Computed values

r²SCAN on r²SCAN+rVV10 geometries predicts that a surface In atom (bonded to 5 O, and to S of the adsorbate; 1.4 Å below the adsorbate-free surface's top heavy atom; one of 2 alike) beside the adsorbed product of the step OH* + EtSH → SEt* + H2O on bixbyite-phase In2O3(111) after hydroxylation, with 3.4 OH/nm² in bridging positions (surface coverage 0.56 nm⁻²) (remark: the product may have lower forms) has a Bader effective charge of indium in the ground state of 1.85 e, a Q_Bader of In (final state, incl. core-hole charge) of 2.23 e and a peak-to-peak variation of the initial-state indium 3d5/2 shift among like atoms of 0.15 eV. r²SCAN on r²SCAN+rVV10 geometries predicts that a surface In atom (bonded to 4 O, and to Cl of the adsorbate; 1.2 Å below the adsorbate-free surface's top heavy atom) beside intact adsorbed ZrCl4 on bare amorphous InGaZnO4 (coverage 0.86 per nm²) (remark: one small patch, and a learned potential made the glass) has a Bader effective charge of indium in the ground state of 1.84 e and a Q_Bader of In (final state, incl. core-hole charge) of 2.27 e. r²SCAN predicts that an O–vacancy defect pair (O_{P}–v_{In}) in cubic indium monophosphide in #216 (charge -2, atom: In with 1 O at 2.17 Å and 3 P at 2.58 Å, 2.2 Å from the defect) has a ground-state partial charge on indium from Bader analysis of 1.03 e and a change in In Bader charge relative to the perfect crystal of 0.21 e.